Relaxed structures from a DFT study of Hf(cyclo[CCHCHCHCH])(NH)Cl adsorbed on Hf/N-terminated HfN(100)

They can include metastable forms and reference structures, such as a clean host or a free molecule. Learned potentials proposed many of the starting structures, and made any amorphous part.

A slab (C5ClH5Hf41N41), relaxed in rev-vdW-DF2 with the first 40 atoms held:
93
Lattice="10.1277 0 0 0 10.1277 0 0 0 25" pbc="T T F"
N 0.01 0 6
Hf 5.074 0 6
N 3.048 1.013 6
Hf 8.112 1.013 6
Hf 1.023 2.026 6
N 6.087 2.026 6
Hf 4.061 3.038 6
N 9.125 3.038 6
N 2.035 4.051 6
Hf 7.099 4.051 6
Hf 0.01 5.064 6
N 5.074 5.064 6
Hf 3.048 6.077 6
N 8.112 6.077 6
N 1.023 7.089 6
Hf 6.087 7.089 6
N 4.061 8.102 6
Hf 9.125 8.102 6
Hf 2.035 9.115 6
N 7.099 9.115 6
Hf 0.01 0 8.265
N 5.074 0 8.265
Hf 3.048 1.013 8.265
N 8.112 1.013 8.265
N 1.023 2.026 8.265
Hf 6.087 2.026 8.265
N 4.061 3.038 8.265
Hf 9.125 3.038 8.265
Hf 2.035 4.051 8.265
N 7.099 4.051 8.265
N 0.01 5.064 8.265
Hf 5.074 5.064 8.265
N 3.048 6.077 8.265
Hf 8.112 6.077 8.265
Hf 1.023 7.089 8.265
N 6.087 7.089 8.265
Hf 4.061 8.102 8.265
N 9.125 8.102 8.265
N 2.035 9.115 8.265
Hf 7.099 9.115 8.265
Hf 8.114 1.012 10.509
Hf 1.03 2.027 10.522
Hf 4.058 3.064 10.522
Hf 7.084 4.064 10.52
Hf 0.039 5.086 10.51
Hf 6.048 7.078 10.522
Hf 9.146 8.091 10.52
Hf 2.041 9.075 10.524
Hf 5.056 10.104 10.518
N 3.049 1.01 10.563
N 6.081 2.017 10.556
N 9.124 3.049 10.552
N 2.043 4.06 10.576
N 5.069 5.066 10.556
N 8.11 6.078 10.566
N 1.027 7.087 10.567
N 4.061 8.112 10.562
N 7.098 9.108 10.563
N 0.016 10.121 10.564
Hf 3.053 6.098 10.667
Hf 0.002 0.021 12.704
Hf 3.045 1.02 12.699
Hf 6.091 2.014 12.697
Hf 9.109 3.028 12.687
Hf 8.111 6.072 12.701
Hf 7.117 9.119 12.7
N 5.085 0.028 12.817
N 8.106 1.012 12.844
N 4.065 3.015 12.803
Hf 2.007 4.003 12.758
N 7.133 4.035 12.81
Hf 5.128 5.011 12.807
N 10.122 5.038 12.751
N 6.12 7.088 12.775
N 9.101 8.116 12.816
N 2.011 9.134 12.795
N 1.016 2.018 12.857
N 3.063 6.079 12.945
Hf 0.942 7.099 12.915
Hf 4.099 8.16 12.927
N 4.045 8.017 15.034
H 0.693 4.299 15.089
Hf 3.2 6.216 15.108
C 0.885 6.564 15.174
Cl 5.199 4.743 15.461
C 1.071 5.184 15.614
H 4.075 8.803 15.686
C 1.391 7.336 16.281
H 1.442 8.424 16.302
C 1.712 5.147 16.883
C 1.903 6.489 17.302
H 1.985 4.256 17.447
H 2.363 6.804 18.238

A slab (C5ClH5Hf41N41), relaxed in rev-vdW-DF2 with the first 40 atoms held:
93
Lattice="10.1277 0 0 0 10.1277 0 0 0 25" pbc="T T F"
N 0.01 0 6
Hf 5.074 0 6
N 3.048 1.013 6
Hf 8.112 1.013 6
Hf 1.023 2.026 6
N 6.087 2.026 6
Hf 4.061 3.038 6
N 9.125 3.038 6
N 2.035 4.051 6
Hf 7.099 4.051 6
Hf 0.01 5.064 6
N 5.074 5.064 6
Hf 3.048 6.077 6
N 8.112 6.077 6
N 1.023 7.089 6
Hf 6.087 7.089 6
N 4.061 8.102 6
Hf 9.125 8.102 6
Hf 2.035 9.115 6
N 7.099 9.115 6
Hf 0.01 0 8.265
N 5.074 0 8.265
Hf 3.048 1.013 8.265
N 8.112 1.013 8.265
N 1.023 2.026 8.265
Hf 6.087 2.026 8.265
N 4.061 3.038 8.265
Hf 9.125 3.038 8.265
Hf 2.035 4.051 8.265
N 7.099 4.051 8.265
N 0.01 5.064 8.265
Hf 5.074 5.064 8.265
N 3.048 6.077 8.265
Hf 8.112 6.077 8.265
Hf 1.023 7.089 8.265
N 6.087 7.089 8.265
Hf 4.061 8.102 8.265
N 9.125 8.102 8.265
N 2.035 9.115 8.265
Hf 7.099 9.115 8.265
Hf 8.106 1 10.522
Hf 1.02 2.018 10.516
Hf 4.069 3.055 10.524
Hf 7.09 4.074 10.521
Hf 0.009 5.076 10.524
Hf 3.076 6.094 10.534
Hf 9.113 8.102 10.477
Hf 2.051 9.098 10.53
Hf 5.077 10.099 10.52
N 3.051 1.014 10.563
N 6.087 2.02 10.568
N 9.122 3.04 10.566
N 2.037 4.057 10.565
N 5.076 5.065 10.561
N 8.107 6.083 10.561
N 1.024 7.088 10.576
N 4.056 8.107 10.574
N 7.096 9.108 10.584
N 0.013 10.122 10.571
Hf 6.066 7.091 10.65
N 9.138 8.101 12.637
Hf 3.036 1.034 12.701
Hf 6.088 2.021 12.7
Hf 9.128 3.024 12.705
Hf 2.022 4.056 12.703
Hf 0.012 10.106 12.741
N 5.082 0.032 12.776
N 8.112 1.037 12.824
N 4.05 3.013 12.814
N 7.124 4.042 12.802
N 0.027 5.044 12.826
Hf 5.075 4.993 12.81
N 3.029 6.066 12.803
Hf 8.193 6.078 12.768
Hf 0.996 7.102 12.759
N 2.022 9.132 12.83
Hf 7.173 9.149 12.819
N 1.021 2.023 12.851
N 6.066 7.091 12.901
Hf 3.99 8.148 12.917
Hf 5.983 7.123 15.011
N 4.303 8.127 15.052
C 7.846 8.217 15.237
C 8.557 6.919 15.278
C 8.873 9.197 15.349
H 8.693 0.143 15.436
C 9.96 7.17 15.429
Cl 5.29 4.763 15.506
C 0.017 8.569 15.474
H 8.126 5.952 15.606
H 0.582 6.42 15.688
H 3.732 8.631 15.733
H 0.969 9.069 15.662
